Computed values

With PBEsol, we obtain for BeCdGe2As4 [I-4] a lowest optical phonon at the zone centre (negative if imaginary) of 63.61 cm⁻¹, a mean lattice thermal conductivity at 300 K of 12.81 W/(m K), a lattice thermal conductivity across the c axis at 300 K of 13.66 W/(m K), a lattice thermal conductivity along the c axis at 300 K of 11.12 W/(m K) and a mean lattice thermal conductivity at 300 K with a single isotope of each element of 13.22 W/(m K).
Calculations on monoclinic RuLu$_2$LiO$_6$ [P2$_1$/c] with r2SCAN yield a lowest optical phonon at the zone centre (negative if imaginary) of 59.99 cm⁻¹.
Calculations on trigonal AlBN$_2$ [P3m1] ((0001) in-plane biaxial strain of +0.5%) with PBEsol yield a lowest optical phonon at the zone centre (negative if imaginary) of 301.7 cm⁻¹, a mean lattice thermal conductivity at 300 K of 24.12 W/(m K), a lattice thermal conductivity across the c axis at 300 K of 19.23 W/(m K), a lattice thermal conductivity along the c axis at 300 K of 33.91 W/(m K) and a mean lattice thermal conductivity at 300 K with a single isotope of each element of 24.31 W/(m K).
Calculations on monoclinic TiSnSi$_2$O$_7$ [C2] (at the lattice parameters of SnZrSi$_2$O$_7$) with r2SCAN yield a lowest optical phonon at the zone centre (negative if imaginary) of -48.38 cm⁻¹, a mean electronic relative permittivity of 4.724 and a long-wavelength refractive index (mean over directions) of 2.174.
With r2SCAN, we obtain for tetragonal Sr$_4$GeS$_5$ [I4/mmm] a lowest optical phonon at the zone centre (negative if imaginary) of -199.3 cm⁻¹, a mean electronic relative permittivity of 6.583 and a long-wavelength refractive index (mean over directions) of 2.566.
With r2SCAN+D3(BJ), we obtain for tetragonal Ta$_3$ZrSi$_4$Te$_4$ [I4mm] ((001) in-plane biaxial strain of +1.2%) a lowest optical phonon at the zone centre (negative if imaginary) of 71.18 cm⁻¹.
With r2SCAN, we obtain for L12 Ru$_3$Nb [Pm-3m] a lowest optical phonon at the zone centre (negative if imaginary) of 133.5 cm⁻¹.
With HSE12s, we obtain for Cd3Zn2Se3STe [Cm] a lowest optical phonon at the zone centre (negative if imaginary) of 36.48 cm⁻¹.